DFT results

With OFR2, we obtain for CdPRu<sub>2</sub> (Cmcm) (remark: doubtful: it includes the strain energy of another functional's geometry) a formation enthalpy of -0.25 eV atom⁻¹. With MACE-MPA-0 (machine-learned potential), we obtain for Ba<sub>2</sub>O<sub>8</sub>Pb<sub>4</sub>Ti (I4/mmm) a Voigt–Reuss–Hill shear modulus of 37.24 GPa, an aggregate Young's modulus Y (VRH) of 97.51 GPa, a c<sub>11</sub> of 147.1 GPa, a c<sub>12</sub> of 62.35 GPa, a c<sub>13</sub> of 52.25 GPa and a c<sub>33</sub> of 139.9 GPa. With rVV10, we obtain for nevskite (bismuth monoselenide) (+1.5% shear strain between [11-20] and [0001]) an energy difference ΔE with respect to the unstrained lattice of 0.521 meV atom⁻¹ and a σ<sub>shear</sub> of 0.368 GPa. With LDA, we obtain for BaCu<sub>2</sub>Pt<sub>3</sub> (P6/mmm) (-1.2% uniaxial strain along [0001]) a computed band-gap energy of 0.00 eV.